With r2SCAN + SOC, we obtain for the iridium zinc boride Ir₂ZnB₂ (space group No. 139) (remark: The undoped crystal's own electrons and holes change the coefficient by 10 μV/K or more up to 10²¹ per cm³ at 300 K, up to 10²¹ at 600 K and up to 10²¹ at 900 K, and the second set's often at heavier doping and lower temperature too. Those values hang on the overlap, and on giving electrons and holes the same relaxation time. r2SCAN can close a real gap. HSE06 gives these bands no gap) a thermopower of the undoped material at room temperature assuming DOS-proportional scattering of 22 μV K⁻¹, a thermopower of the undoped material at 600 K assuming DOS-proportional scattering of 43 μV K⁻¹ and a thermopower of the undoped material at 900 K assuming DOS-proportional scattering of 56 μV K⁻¹.

With r2SCAN + SOC, we obtain for electrons in the conduction band of C₆H₁₆O₄SSn (space group No. 2) a Seebeck coefficient S at T = 600 K and doping concentration 1e+18 cm⁻³ of -571 μV K⁻¹, a Seebeck coefficient S at T = 600 K and doping concentration 1e+19 cm⁻³ of -374 μV K⁻¹, a Seebeck coefficient S at T = 600 K and doping concentration 1e+20 cm⁻³ of -186 μV K⁻¹ and a Seebeck coefficient S at T = 600 K and doping concentration 1e+21 cm⁻³ of -37 μV K⁻¹.

With r2SCAN + SOC, we obtain for holes in InGaS3 (space group Cmc21) a Seebeck coefficient S at room temperature and doping concentration 1e+18 cm⁻³ of 655 μV K⁻¹, a Seebeck coefficient S at room temperature and doping concentration 1e+19 cm⁻³ of 457 μV K⁻¹, a Seebeck coefficient S at room temperature and doping concentration 1e+20 cm⁻³ of 264 μV K⁻¹ and a Seebeck coefficient S at room temperature and doping concentration 1e+21 cm⁻³ of 99 μV K⁻¹.

With r2SCAN+rVV10, we obtain for Ba2CaIn2P4 (space group C2/m) (at 300 K) a frequency ω at which the normalized cumulative κL reaches 50% of 42 cm⁻¹ and a frequency ω at which the normalized cumulative κL reaches 90% of 115 cm⁻¹.

With DFT-r2SCAN, we obtain for the magnesium tantalum nitride Mg₂TaN₃ (space group No. 36) (at 300 K) a 50% quantile of the κL-weighted phonon frequency distribution for a 100 nm grain size of 104 cm⁻¹ and a 90% quantile of the κL-weighted phonon frequency distribution for a 100 nm grain size of 277 cm⁻¹.

Calculations on Eu2BN2Br (space group R-3m) (at 600 K) with DFT-r2SCAN yield a κph of 2.0 W/m-K, a phonon thermal conductivity of the isotopically pure crystal of 2.0 W/m-K, a lattice contribution to the thermal conductivity with 100 nm grains of 1.7 W/m-K, a lattice heat diffusivity of 1.1 mm²/s, an isochoric heat capacity Cv of 1.82 MJ/(m³ K) and a heat-capacity-weighted mean anharmonic linewidth relative to frequency (%) of 4.9.

With r2SCAN+U, we obtain for MnSc2CrO6 (space group P21/c) a vib. free energy (50 K) of 71 meV atom⁻¹, a vib. free energy (100 K) of 71 meV atom⁻¹, a vib. free energy (200 K) of 64 meV atom⁻¹, a vib. free energy (298 K) of 51 meV atom⁻¹, a vib. free energy (600 K) of -24 meV atom⁻¹ and a vib. free energy (1000 K) of -179 meV atom⁻¹.

Calculations on AuSbTe (space group C2/c) with r2SCAN+rVV10 yield an atomic volume of 27.2 Å3/atom.

With DFT-r2SCAN, we obtain for LaMnOTe₂ (space group No. 12) (at 300 K) a 50% quantile of the κL-weighted phonon frequency distribution for a 100 nm grain size of 55 cm⁻¹ and a 90% quantile of the κL-weighted phonon frequency distribution for a 100 nm grain size of 96 cm⁻¹.

With DFT-HSE06, we obtain for SrLaAgTe₂Se (space group No. 63) a clamped-ion dielectric permittivity ε(∞) of 7.36, a refractive index n of 2.71, a birefringence of 0.058, a sub-bandgap reflectance of 0.213 and an electronic polarizability volume of 29.5 Å³ per formula unit.

With DFT-r2SCAN, we obtain for BaEu2PtO5 (space group P-4b2) a mean on-site force constant Φii of Ba of 73 N/m, a mean on-site force constant Φii of Eu of 166 N/m, a mean on-site force constant Φii of Pt of 445 N/m and a mean on-site force constant Φii of O of 144 N/m.

With DFT-r2SCAN, we obtain for the Ti 2p core level of Ti3Zn3N (space group Fd-3m) (reference: titanium, in space group 194) a BE relative to EF of 453.90 eV, a shift in binding energy of 0.10 eV, an initial-state core-level shift of 0.12 eV and a BE shift due to core-hole screening of -0.03 eV.